Calculated properties

When Ba on Hf's site next to Ba on Hf's site in monoclinic HfO2 (P21/c) (charge -1, spin 1/2, about C1 symmetry, nucleus: Ba with 10 O at 2.32 to 3.31 Å, part of the defect, 2.45 Å from the atom with the most spin) is calculated with HSE06 (remark: this charge is never the stable one), the CQ(¹³⁷Ba) is -115 MHz, the η_EFG is 0.64, the Voronoi atomic spin population ρ is 0.021 electrons, the spin-up minus spin-down s occupation in the atom's PAW sphere is 0.001 electrons, the p-projected spin magnetization within the atom's PAW sphere is 0.012 electrons and the Nd↑ − Nd↓ in the atom's PAW sphere is 0.011 electrons.